Computed values

CsCl-type CaTl (No. 221) by vdW-DF → calculated band gap 0.00 eV
CsCl-type YCu by PBE → volume 21.0 Å³ per atom
tetragonal RuIrCuPt (No. 99) by r2SCAN → calculated band gap 0.00 eV
tetragonal Al2NbRu3 (No. 123) by PBEsol → volume 14.0 Å³ per atom
breithauptite (NiSb) (P63/mmc) by PBEsol → resistivity at 300 K 8.8 μΩ cm
trigonal Cd2STe (No. 156) by PET-OMAD-S (machine-learned potential) → shear modulus (Hill average) 11.93 GPa, Young's modulus (Hill average) 33.01 GPa, elastic constant C11 65.27 GPa, elastic constant C12 39.39 GPa, elastic constant C13 34.66 GPa, elastic constant C33 80.07 GPa
cubic CdAg (No. 221), lattice fixed to that of MgAg by PBEsol → mean distance to the nearest neighbour 2.842 Å, mean distance from the Cd site to its 8 nearest neighbours 2.842 Å
bcc V, +1.5% axial strain in the [001] direction by r2SCAN (remark: doubtful) → resistivity at 300 K 30.5 μΩ cm [experiment: unstrained V (bcc, Im-3m): resistivity = 20 μΩ cm (298 K)]
trigonal TaSiN2 (No. 156) by PBEsol → resistivity times mean free path, ρλ (mean over directions) 11.72 10⁻¹⁶ Ω m², resistivity times mean free path, ρλ (in the basal plane) 8.756 10⁻¹⁶ Ω m², resistivity times mean free path, ρλ (along c) 36.15 10⁻¹⁶ Ω m², Poisson's ratio (Hill average) 0.279, longitudinal speed of sound in a polycrystal 6.941 km/s, transverse speed of sound in a polycrystal 3.841 km/s
cubic Li2AuSn (No. 216) by PET-OMAD-S (machine-learned potential) → formation energy -0.56 eV per atom
tetragonal BeCuS2 (No. 115) by PBEsol → calculated band gap 0.00 eV
gamma-CuTi-type TiAg by r2SCAN → density of states within about 0.2 eV of the Fermi level 0.425 states/eV per atom, Drude plasma energy (mean over directions) 4.435 eV, Drude plasma energy (in the basal plane) 4.827 eV, Drude plasma energy (along c) 3.525 eV, resistivity times mean free path, ρλ (mean over directions) 17.73 10⁻¹⁶ Ω m², resistivity times mean free path, ρλ (in the basal plane) 16.58 10⁻¹⁶ Ω m²
HfSiC2 (R3m), -2.4% biaxial strain in the (0001) plane by MACE-MPA-0 (machine-learned potential) → volume 13.1 Å³ per atom
hexagonal SiSn (No. 187), -1.6% (0001) biaxial strain by PET-OMat-S+D3(BJ) (machine-learned potential) → volume 26.3 Å³ per atom
hexagonal Mo3Rh (No. 187) by PBE → density of states within about 0.2 eV of the Fermi level 0.999 states/eV per atom, mean Fermi velocity 3.940 10⁵ m/s
hexagonal AgIn (No. 187) by PBE+D3 → lowest optical phonon at the zone centre (negative if imaginary) 70.50 cm⁻¹